[SCAN] Co2Sn3 (P6_3/mmc): density of states N(E) averaged over approximately EF ± 0.2 eV = 0.682 states/eV per atom
[PBEsol] Cs4Pd2Te3Se (C2/m), Cm order with 0% unlike pairs: bulk modulus B = 24 GPa
[MACE-MPA-0 (machine-learned potential)] Pt2In (P6_3/mmc), biaxial ε∥ = -1%, (0001) plane: E_strain = 3.949 meV per atom, ⟨σ∥⟩ (tension positive) = -3.740 GPa
[PET-OMat-S (machine-learned potential)] Pd10SeS7 (P1), uniaxially strained by -1% along [010]: cell volume per atom = 17.3 Å3/atom
[optB88-vdW] MnGe2SeTe2 (Immm) (remark: not the ground state; doubtful: it includes the strain energy of another functional's geometry): heat of formation = -0.12 eV atom⁻¹
[MACE-MPA-0 (machine-learned potential)] La2Rh4FeAs3 (P-4m2): heat of formation = -0.86 eV atom⁻¹
[PBEsol] LaVNO (P4/mmm): cell volume per atom = 14.2 Å3/atom
[PBEsol] BaSrRhH5 (Imm2), uniaxially strained by +1.2% along [100]: conduction-band effective mass = 0.68 m_e